Calculated properties

Within optB86b-vdW on r²SCAN geometries, Rh impurity in titanium diboride [#191] (chemical potentials bounded by the elemental phases or spontaneous vacancy formation, competing compounds not considered) (remark: the same calculation in r2SCAN missed its lab check; may not be converged with the cell's size; this route is in doubt) is found to have an equilibrium activation energy Q for diffusion via Ti vacancies in the Ti-rich limit, measured from its lowest-energy site of 10.35 eV and a B-rich equilibrium activation enthalpy of diffusion via V_Ti, with its most stable site as the zero of energy of 6.75 eV. Ni impurity in titanium disilicide [#63] (chemical potentials bounded by the elemental phases or spontaneous vacancy formation, competing compounds not considered) was studied in PBEsol on r²SCAN geometries (remark: the same calculation in r2SCAN missed its lab check), where its equilibrium activation energy Q for diffusion via Ti vacancies in the Ti-rich limit, measured from its lowest-energy site equals 10.43 eV, its Ti-rich equilibrium activation enthalpy of diffusion via V_Si, with its most stable site as the zero of energy equals 1.72 eV, its Si-rich equilibrium activation enthalpy of diffusion via V_Ti, with its most stable site as the zero of energy equals 5.39 eV and its equilibrium activation energy Q for diffusion via Si vacancies in the Si-rich limit, measured from its lowest-energy site equals 2.73 eV.